| compound | case | method | result |
|---|---|---|---|
| gaseous CdS | name: cadmium monosulfide | ωB97X-D3(BJ) | Hirshfeld charge on Cd 0.48 e; Hirshfeld charge on S -0.48 e |
| gaseous CdBr | name: cadmium monobromide | ωB97X-D3(BJ) | Hirshfeld charge on Cd 0.35 e; Hirshfeld charge on Br -0.35 e; Hirshfeld spin population on the Cd atom 0.81; Hirshfeld spin population on the Br atom 0.19 |
| gaseous CdBr2 | name: cadmium dibromide | ωB97X-D3(BJ) | Hirshfeld charge on Cd 0.56 e; partial charge per Br atom (Hirshfeld) -0.28 e |